Calculated properties

Mg2MnRh3 in Cmmm | DFT-r2SCAN | elastic constant (C11): 257 GPa | elastic constant (C12): 69.1 GPa | elastic constant (C13): 101 GPa | elastic constant (C22): 253 GPa | elastic constant (C23): 101 GPa | elastic constant (C33): 218 GPa
BiAl2Te4 in P4/nnc | r2SCAN+rVV10 | mean Bader basin volume (Bi): 32.6 Å³ | mean Bader basin volume (Al): 8.2 Å³ | mean Bader basin volume (Te): 45.4 Å³
Pd6TeSe in Amm2 | DFT-r2SCAN | unscreened plasma energy of free electrons: 3.89 eV | least unscreened plasma energy over polarisations: 2.97 eV | plasmonic quality −ε1/ε2 at 633 nm: 0.17 | sunlight absorbed by an opaque piece: 40 % | daylight through a 10 nm film: 28 % | width of hyperbolic range: 0.00 eV
BaPt3Au2 in P6/mmm | DFT-r2SCAN | states at the Fermi level: 0.61 per eV per atom
SrZn2WN4 in I-42m | DFT-r2SCAN | volume: 13.6 Å³/atom
NaLa5Se8 in I-4 | DFT-HSE06 | calculated band gap: 2.40 eV
CaMn2PN in Cmcm | DFT-r2SCAN | bulk over shear modulus: 1.07 | longitudinal sound speed: 6.04 km/s | transverse sound speed: 3.90 km/s | mean sound speed: 4.28 km/s | Debye temperature: 522 K | minimum lattice thermal conductivity: 1.3 W/(m K)
CsRb2Sn2F7 in C2/m | DFT-r2SCAN | field gradient Vzz (Cs): 6.28 ×10²¹ V/m² | field gradient's asymmetry (Cs): 0.97 | quadrupole coupling size (Cs): 0.520 MHz | highest NQR line (Cs): 0.100 MHz | field gradient Vzz (Rb): 5.09 ×10²¹ V/m² | field gradient's asymmetry (Rb): 0.12
Cu2BeGeS4 in I-42m | DFT-r2SCAN | distance to the next valence band: 0.00 eV
C18H15ClN2O2S in P-1 | r2SCAN+rVV10 | hole mass (at 2° from c): 2.3 m_e | hole mass (at 13° from the normal to the bc plane): 35 m_e
FrNaTe in P4/nmm | DFT-HSE06 | calculated least direct gap: 2.59 eV | calculated band gap with spin-orbit coupling: 2.16 eV | calculated least direct gap with spin-orbit coupling: 2.29 eV
Ta3MoCo2 in Fmm2 | DFT-r2SCAN | mean interband ε2 from 800 to 2500 nm: 53